crystal; space group; system; functional; remark; result
manganese aluminum fluoride (MnAlF5); Immm, orthorhombic; ε_biax = +2.4% in the (100) plane, all other strains zero; mTASK; -; magnetic moment 0.7 μ_B/atom
ZnGeS3; R-3, rhombohedral; -; LDA; doubtful: it relaxed to a cell whose proportions differ from the given one's by over 8%; mean atomic volume 18 Å3/atom